- HfV$_{3}$P$_{2}$ in I4mm, No. 107: PET-OMat-S (machine-learned potential) formation energy -0.9 eV/atom
- Cd$_{2}$SSe in I4$_{1}$/amd, No. 141: GGA-PBEsol density of states within about 0.4 eV of the Fermi level 0.279 states/eV per atom
- ZrNbW$_{4}$ in F$\bar{4}$3m, No. 216: r²SCAN resistivity at 300 K 14 μΩ cm
- SrMg5Te6 in C2/m: B1WC volume 27 Å³/atom
- Be$_{3}$ZnS$_{3}$Se in P3m1, No. 156: HSE volume 16 Å³/atom
- Pb2NH in P-3m1: HSE volume 18 Å³/atom
- TiVN in P4/nmm, No. 129: SCAN density of states within about 0.2 eV of the Fermi level 0.447 states/eV per atom
- BeO in F$\bar{4}$3m, No. 216: r²SCAN static dielectric constant 7 [measured: BeO (P63mc): static permittivity = 6.7 (ceramic)]
- BeCu2SnSe2S2 in C2: r2SCAN+SOC hole mass (harmonic mean over directions) 0.342 m_e, energy of mixing from BeCu2SnSe4 and BeCu2SnS4 in the I-4 structure 7.718 meV/atom
- TiRhAs in F$\bar{4}$3m, No. 216, +1% [111] uniaxial strain: LAK energy relative to the unstrained cell 0.801 meV/atom, uniaxial stress, positive in tension 1.720 GPa
- Rb$_{2}$ZnCl$_{4}$ in I4/mmm, No. 139: DD-r2SCANH calculated band gap 6.9 eV
- CaBi$_{2}$ZrO$_{6}$ in R3, No. 146: r²SCAN lattice constant a 5.932 Å, lattice constant c 14.88 Å, density 7.088 g/cm³, mean distance to the nearest neighbour 2.162 Å, shortest distance from Zr to its first shell of neighbours 2.047 Å, longest distance from Zr to its first shell of neighbours 2.208 Å
- CaMnSn in P4/nmm, No. 129: GGA-PBEsol formation energy -0.3 eV/atom
- Fe3In in Pm-3m: optB86b-vdW magnetic moment 1.8 μB/atom
- CdZn5S6 in P-4m2: GW (G0W0 from PBEsol) calculated band gap 2.8 eV
- Li2In2Se3Te in C2: r²SCAN mean distance from the In site to its 4 nearest neighbours 2.652 Å
- Sc$_{2}$GaN$_{3}$ in P2$_{1}$/m, No. 11: M06-2X calculated band gap 4.7 eV
- Ga$_{2}$AlB$_{2}$N$_{5}$ in Imm2, No. 44, under an applied pressure of 2 GPa: r2SCAN+rVV10 lattice constant a 2.879 Å, lattice constant b 14.40 Å, lattice constant c 4.191 Å, density 4.932 g/cm³, mean distance to the nearest neighbour 1.685 Å, shortest distance from Al to its first shell of neighbours 1.865 Å
- A-La$_{2}$O$_{3}$, +1% [1$\bar{1}$00] uniaxial strain: HSE calculated smallest direct gap 5.404 eV [measured: La2O3 (C-form, Ia-3): optical gap = 5.6 eV (film, onset of strong absorption, UV absorption edge)]
- BeAl$_{2}$Te$_{3}$Se in P1, No. 1: HSE (remark: doubtful: it includes the strain energy of another functional's geometry) energy of mixing from BeAl2Te4 and BeAl2Se4 in the I-4 structure 14.73 meV/atom
- CdHg2SSeTe in #4: GGA-PBEsol transverse speed of sound in a polycrystal 1.413 km/s, elastic Debye temperature 154.2 K
- He in Pm$\bar{3}$n, No. 223: LDA calculated smallest direct gap 17.23 eV
- WNi3Zn2 in P4/mmm: PBEsol+DMFT largest lasting moment of a d shell in the paramagnet 0.059 μB, largest instantaneous moment of a d shell 0.995 μB, mass enhancement of the quasiparticles 1.211
- NbGa in Cmcm, No. 63, (010)-plane biaxial strain: -0.5%: HSEsol (remark: without LO-TO splitting) highest zone-center phonon 317 cm-1